Calculated properties

* In6PAs4Sb (P3m1): DFT (PBEsol) bulk modulus 54 GPa
* GaRe5 (No. 65): DFT (PBEsol) bulk modulus 322 GPa
* MoFeIr2 (I-4m2): PET-OMat-S (machine-learned potential) bulk modulus 211 GPa
* K2CsI3 (No. 164): DFT (PBEsol) bulk modulus 11 GPa
* Li3AgBr3I (Cm): DFT (PBEsol) bulk modulus 22 GPa
* YScZr (P3m1): SevenNet-l3i5 (machine-learned potential) bulk modulus 64 GPa
* ordered CaZnSi0.5Ge0.5 (No. 187): DFT-LDA bulk modulus 61 GPa
* Sc2PdAl3 (R-3m): DFT (PBEsol) bulk modulus 109 GPa
* ordered Mg2Si0.5Ge0.5O4 (No. 156): DFT (PBEsol) bulk modulus 115 GPa
* BaCdAu2Zn (F222): HISS bulk modulus 56 GPa
* CsCuClI (Cmcm): DFT (PBEsol) bulk modulus 19 GPa
* PtPd2Cu (Cmmm): EAM (force field) bulk modulus 214 GPa
* AlRuMg2 (No. 194): DFT (PBEsol) bulk modulus 90 GPa
* In2AlGaSbAs3 (Cm): PET-OMat-S (machine-learned potential) bulk modulus 51 GPa
* ScNa2O6I (No. 148): DFT (PBEsol) bulk modulus 126 GPa
* Al4BSb5 (R3m): PET-MAD-S 1.6 (machine-learned potential) bulk modulus 55 GPa
* ordered Cs0.5Rb0.5HBr2 (No. 97): DFT (PBEsol) bulk modulus 11 GPa
* TiPtSi (P63mc): r2SCAN meta-GGA bulk modulus 174 GPa
* Ga3NiY3Si2 (No. 189): DFT (PBEsol) bulk modulus 95 GPa
* SnInMg2Sr (No. 107): PET-OMAD-S (machine-learned potential) bulk modulus 38 GPa
* Al2YLa (No. 38): SevenNet-l3i5 (machine-learned potential) bulk modulus 49 GPa
* Ga2ZnSeSTe2 (No. 1): DFT (PBEsol) bulk modulus 39 GPa
* Cd5BeSe2Te4 (No. 156): DFT (PBEsol) bulk modulus 46 GPa
* PtTiBa2O6 (No. 225): PET-OMat-S (machine-learned potential) bulk modulus 157 GPa
* RhIrLa (No. 74): DFT (PBEsol) bulk modulus 174 GPa
* Ta2TiV2N5 (P3m1): DFT (PBEsol) bulk modulus 335 GPa
* NaCdBi (F-43m): DFT (PBEsol) bulk modulus 32 GPa
* NiCoLaB2 (No. 119): SevenNet-0 (machine-learned potential) bulk modulus 137 GPa
* MoSi2C3 (No. 186): HSE06 hybrid DFT bulk modulus 235 GPa
* Pt3Ta (No. 221): PET-OMat-S (machine-learned potential) bulk modulus 282 GPa
* BiYO2S (No. 156): DFT (PBEsol) bulk modulus 117 GPa
* AlAuS2 (No. 13): N12 bulk modulus 86 GPa